Computed values

compound  symmetry  method  largest on-site spin moment (sphere-integrated) [Bohr magnetons]
HfTiBi  Pnma  r2SCAN  0.62
intermetallic Ti₂IrAuAl₂  P6̄m2, No. 187  r2SCAN  0.44